DFT results

* ThCr2Si2-type SrCo2Si2 (I4/mmm): r²SCAN RMS Fermi velocity vF,rms 5.29 10⁵ m/s
* NiHf (Pnma, #62): r²SCAN RMS Fermi velocity vF,rms 2.49 10⁵ m/s, plasma frequency ωp along a 2.85 eV, Drude plasma frequency for E ∥ b 2.53 eV, Drude plasma frequency for E ∥ c 3.12 eV
* Be2Mo (P63/mmc, #194): r²SCAN RMS Fermi velocity vF,rms 3.89 10⁵ m/s, plasma frequency ωp along a 2.61 eV, Drude plasma frequency for E ∥ b 2.61 eV, Drude plasma frequency for E ∥ c 3.23 eV
* AlNiSc (Pnma, #62): r²SCAN RMS Fermi velocity vF,rms 4.08 10⁵ m/s
* LaNi2Rh3 (P6/mmm): r²SCAN RMS Fermi velocity vF,rms 3.79 10⁵ m/s, plasma frequency ωp along a 4.84 eV, Drude plasma frequency for E ∥ b 4.84 eV, Drude plasma frequency for E ∥ c 4.33 eV